Compound  Method  Energy per unit interface area [J/m^2]
C49-TiSi2 on Si(110), with segregated Sb  r²SCAN  1.42